Calculations on an F atom (bonded to Mo; F-Mo 1.86 Å) of intact adsorbed MoF6 on hydroxylated (-111) face of monoclinic-phase HfO2 bearing 2.3 terminal and 2.3 bridging OH groups per square nanometer (0.76 nm⁻² coverage) with r2SCAN on r2SCAN+rVV10 geometries (remark: partly dissociated, with a bond stretched by over 18%) yield a F Bader charge (ground state) of -0.54 e, a F Bader charge (core-hole state, incl. hole charge) of 0.05 e and a Bader electrons gained by the adsorbate upon core-hole creation (overestimates the charge transfer) of 0.37.
Calculations on CCHOH(ads) → CHC(ads) + OH(ads) on Ru(0001) with non-spin-polarized r2SCAN+rVV10//rev-vdW-DF2 in VASP (remark: the same calculation in rev-vdW-DF2 missed its lab check; these minima needn't be the lowest) yield a ΔE‡_fwd relative to the local minimum adjoining the TS on the reactant side of 0.636 eV and a reverse activation energy relative to the adjacent product-side local minimum of 1.326 eV.